Simulation summary

When the initial uptake of MoCl5 after the inhibitor butylphosphonic acid (100 Pa; a full layer wherever it stays) on bare Mo(110) surface relative to amorphous HfO2 with 6.7 OH nm⁻² (P_prec = 10 Pa) is calculated with transition-state theory on r2SCAN+rVV10 (no better than guessing on published processes) (remark: this method missed its lab check on sticking probabilities; first steps on ideal surfaces, not a film's selectivity; one patch of a glass that a learned potential made; the limits are for a further step that takes 1 s or no time; this approach missed its lab check on selectivity; uptake on HfO2 may be too high), the lower limit of log10 of the uptake rate on Mo(110) over that on HfO2 (250 °C) is -30.4 and the upper limit of log10 of the uptake rate on Mo(110) over that on HfO2 (250 °C) is 7.2.